First-principles data

adsorbed MoCl<sub>5</sub> on alpha-cristobalite SiO<sub>2</sub>(101), 4.9 single SiOH/nm², molecular adsorption, coverage 0.61 nm⁻² | r2SCAN+rVV10 (remark: this method missed its lab check) | E<sub>ad</sub> (negative values indicate attraction to the surface): -0.98 eV
HF/Si(111):Cl, with each top-layer Si bonded to a single Cl, molecular adsorption, coverage 0.87 nm⁻² | RPA@PBEsol//r2SCAN+rVV10 (remark: not checked against measurements) | E<sub>ad</sub> (negative values indicate attraction to the surface): -0.08 eV
Al(Me-amd)(CH3)2 adsorbed on Rh(111), Me-amd: N,N'-dimethylacetamidinate | optB88-vdW//rev-vdW-DF2 (remark: the same calculation in rev-vdW-DF2 missed its lab check; some starts fell apart, so it may be short-lived) | adsorption energy, with more negative values meaning stronger binding: -2.49 eV | ΔE<sub>form</sub> (ref. Al(s), CH<sub>4</sub>(g), NH<sub>3</sub>(g), H<sub>2</sub>(g)): 1.81 eV
aniline adsorbed on hydroxylated monoclinic HfO2(-111), with 2.3 terminal OH and 2.3 bridging OH per nm², molecular adsorption, coverage 0.76 nm⁻² | r2SCAN+rVV10 (remark: not checked against measurements) | E<sub>ad</sub> (negative values indicate attraction to the surface): -1.69 eV
C<sub>2</sub>H<sub>6</sub>/α-Al<sub>2</sub>O<sub>3</sub>(0001) adsorption system, fluorinated surface with 15.3 bridging fluorine atoms/nm², molecular adsorption, coverage 0.73 nm⁻² | HSE06-D3//r2SCAN+rVV10 (remark: not checked against measurements) | E<sub>ad</sub> (negative values indicate attraction to the surface): -0.21 eV
adsorbed SiCl<sub>4</sub> on a bare β-Si<sub>3</sub>N<sub>4</sub> (10-10) surface, molecular adsorption, coverage 0.76 nm⁻² | r2SCAN+rVV10 (remark: not checked against measurements; at best metastable, as a reacted form is lower in r2SCAN+rVV10) | E<sub>ad</sub> (negative values indicate attraction to the surface): -0.80 eV
SiH<sub>4</sub> on the OH/H-terminated Si<sub>0.5</sub>Ge<sub>0.5</sub>(100) surface (OH on each dimer's Si, H on its Ge, on alternate sides of the row), molecular adsorption, coverage 0.82 nm⁻² | RPA@PBEsol//r2SCAN+rVV10 (remark: not checked against measurements; one random arrangement of the alloy) | E<sub>ad</sub> (negative values indicate attraction to the surface): -0.22 eV
CHCOH adsorbed on the Ru (10-11) facet | optB88-vdW//rev-vdW-DF2 (remark: the same calculation in rev-vdW-DF2 missed its lab check) | adsorption energy, with more negative values meaning stronger binding: -3.86 eV | reaction energy to form it from the gases CH<sub>4</sub>, H<sub>2</sub>O and H<sub>2</sub>: 1.57 eV
incoming Cl atom adsorbed on Mo(110) with 8.0 N per nm² already on the surface, A = 1.12 nm² | optB88-vdW//rev-vdW-DF2 (remark: the same calculation in rev-vdW-DF2 missed its lab check on clean surfaces) | adsorption energy, with more negative values meaning stronger binding: -3.30 eV | ΔE<sub>ads</sub> relative to the clean surface (positive = weaker adsorption): 1.07 eV
hexafluorobutadiene adsorbed on hydroxylated anatase TiO2(001), with 4.7 terminal OH per nm², coverage 0.78 per nm², intact | RPBE-D3//r2SCAN+rVV10 (remark: not checked against measurements; the real surface's reconstruction is left out) | E<sub>ad</sub> (negative values indicate attraction to the surface): -0.44 eV
SiBrCl<sub>3</sub> adsorbed on the Si-terminated Mo<sub>3</sub>Si(110) surface | RPBE//rev-vdW-DF2 (remark: the same calculation in rev-vdW-DF2 missed its lab check; an adsorbed state has a lower form, perhaps behind a barrier) | adsorption energy, with more negative values meaning stronger binding: 0.34 eV | formation energy referenced to gas-phase HCl, SiH<sub>4</sub>, HBr and H<sub>2</sub>: -2.37 eV
AlCl3 adsorbed on bare Pd(111), coverage 0.95 per nm², intact | rev-vdW-DF2 (remark: the same calculation in r2SCAN+rVV10 missed its lab check; counts from the monomer, though the vapour can be largely dimers) | E<sub>ad</sub> (negative values indicate attraction to the surface): -1.96 eV
atomic O adsorbed on bare cubic TaN(100), distorted, θ = 0.65 nm⁻² | RPA@PBEsol//r2SCAN+rVV10 (remark: not checked against measurements; the RPA's k-mesh may be too coarse; distant slab atoms move, so it may depend on the cell's size; the thin slab distorts; the surface is metastable, as it has a lower form; a bond of the surface opens) | E<sub>ad</sub> (negative values indicate attraction to the surface): -5.85 eV
tBuCOOH adsorbed on amorphous Si2N2O with 1.7 NH2, 3.4 OH and 3.4 NH per nm², coverage 0.85 per nm², intact | HSE06-D3//r2SCAN+rVV10 (remark: not checked against measurements; one small patch, and a learned potential made the glass; the surface is metastable, as it has a lower form) | E<sub>ad</sub> (negative values indicate attraction to the surface): -1.14 eV
MoOCl<sub>4</sub> adsorbed on tetragonal MoSi<sub>2</sub>(110) with mixed Mo/Si termination | rev-vdW-DF2 (remark: this method missed its lab check) | adsorption energy, with more negative values meaning stronger binding: -4.95 eV | ΔE<sub>form</sub> (ref. Mo(s), HCl(g), H<sub>2</sub>O(g), H<sub>2</sub>(g)): -5.75 eV